Computed values

Ru-Al compound RuAl in Pm-3m, randomly located ruthenium vacancy defects (V_Ru), 11.8 defects per 100 lattice sites, i.e. 24% of the Ru sublattice by PBEsol → typical nearest-neighbor distance d(Ru–Ru) 2.93 angstrom, typical nearest-neighbor distance from Ru to Al 2.53 angstrom, typical nearest-neighbor distance d(Al–Al) 2.90 angstrom
tantalum carbide TaC in Fm-3m, Ru randomly substituted for Ta, 12.0 defects per 100 lattice sites, i.e. 24% of the Ta sublattice by PBEsol → typical nearest-neighbor distance d(Ru–Ru) 3.24 angstrom, typical nearest-neighbor distance from Ru to Ta 2.88 angstrom, typical nearest-neighbor distance from Ru to C 2.09 angstrom, typical nearest-neighbor distance d(Ta–Ta) 3.06 angstrom, typical nearest-neighbor distance from Ta to C 2.16 angstrom, typical nearest-neighbor distance d(C–C) 3.04 angstrom
ruthenium silicide RuSi in Pm-3m, randomly located ruthenium vacancy defects (V_Ru), 6.1 defects per 100 lattice sites, i.e. 12% of the Ru sublattice by PBEsol → typical nearest-neighbor distance d(Ru–Ru) 2.88 angstrom, typical nearest-neighbor distance from Ru to Si 2.47 angstrom, typical nearest-neighbor distance d(Si–Si) 2.78 angstrom
Ru2Al3 in I4/mmm, randomly placed Ru atoms on Al sites, 6.0 per 100 lattice sites, or 10% of the Al sites by PBEsol → typical nearest-neighbor distance d(Ru–Ru) 2.68 angstrom, typical nearest-neighbor distance from Ru to Al 2.51 angstrom, typical nearest-neighbor distance d(Al–Al) 2.71 angstrom